Within rev-vdW-DF2, CsSrCO3F (P-6m2) (-2% biaxial strain in the (11-20) plane) is found to have a calculated E<sub>g</sub> of 4.09 eV.
tetragonal Nb<sub>8</sub>Re (I4/mmm) (under 4 GPa) was studied in r2SCAN+rVV10, where its mean density of states in a window of roughly ±0.2 eV centred on E<sub>F</sub> equals 1.047 states/eV per atom.